Simulation summary

Nb2SeTe3 in P3m1 was studied in r2SCAN+D3(BJ), where its formation energy equals -0.62 eV/atom.
tetragonal SrAl2HfO6 in I-42m was studied in MS2 (remark: doubtful: it includes the strain energy of another functional's geometry), where its formation energy equals -3.06 eV/atom.